Formula & Space group & Method & Bulk modulus B [GPa] \\
\hline
FeMo5Ta6 & Immm & DFT (r2SCAN) & 227 \\
Er2Ge5Ru3 & Ibam & DFT (r2SCAN) & 152 \\
AsLiMnO4 & Pnma & r2SCAN+U & 83 \\
Ca2Ga6Ir & C2/m & DFT (r2SCAN) & 83 \\